First-principles data

Q: What does HSE06+D3(BJ) give for SeS2 (Pa-3) (remark: doubtful: it includes the strain energy of another functional's geometry)?
A: The formation enthalpy is 0.53 eV/atom.

Q: What does PBEsol give for ZnYAlSeTe3 (P1)?
A: The formation enthalpy is -0.73 eV/atom.